Computed values

We ran optPBE-vdW on Ge6MgRh4 in I-42m, #121 and found that its DOS within ~0.4 eV of EF is 0.242 states/eV per atom.
We ran EAM (force field) on AuCu3 in Pmmm and found that its bulk modulus B0 is 198 GPa. Experiment gives AuCu3 (phase not stated) a bulk modulus of 151.8 GPa (300 K, cubic, from single-crystal elastic constants).
When a neutral Sr vacancy in SrAl2As2 in R-3m (35-atom cell, from the pure elements) is calculated with GGA-PBEsol, the E_form is 3.08 eV.
We ran r²SCAN on a neutral missing I atom (site 2 of 2) in GeI2SeSr4 in P2/m, #10 (32 atoms per supercell, pure elements as reference) and found that its E_form is 4.00 eV.
When a neutral missing Ba atom (next to 6 Au and 6 P) in Au2Ba3P4Zn2 in P-3m1, #164 (33 atoms per supercell, pure elements as reference) is calculated with PET-OMat-S (machine-learned potential), the E_form is 3.01 eV.
When a (100)-oriented film of SZr (around 9 angstroms thick, outermost sulfur swapped out for tellurium) is calculated with HISS, the workfunction is 3.82 eV.
We ran r²SCAN+SOC on Al2Ir2MnNiTi2 in P-4m2, #115 and found that its DOS within ~0.4 eV of EF is 0.405 states/eV per atom.
When Ag8In3 in C2/m is calculated with r²SCAN, the lattice parameter a is 9.369 Å, the unit cell dimension b is 4.189 Å, the cell parameter along the c axis is 10.73 Å, the ρ_calc is 9.864 g/cc, the mean NN distance is 2.940 Å and the β (conventional cell) is 105.0 deg.
When BiCl6Li2Rb in R-3, #148 is calculated with vdW-DF-cx, the average volume per atom is 29.4 Å³/atom.
When BNTi2(001) surface in Cmcm, #63 (thickness t = 4.5 Å) is calculated with HISS, the theoretical E_gap is 0.00 eV.
We ran GGA-PBEsol on CaSSeY(11-20) surface in R3m, #160 (thickness t = 7.9 Å) and found that its DOS within ~0.2 eV of EF is 0.491 states/eV per atom.
When ordered La4SbSe2.5S0.5 in Cm, #8 (dopants far apart) is calculated with HSE06, the DOS within ~0.4 eV of EF is 0.459 states/eV per atom.